hybrid DFT (HSE06) run on Be₂AlSbO₆ (C2, no. 5) finished: computed band gap = 5.2 eV
r2SCANh run on Li₃CuBe₂Se₄ (I4̄2m, no. 121) finished: computed band gap = 2.8 eV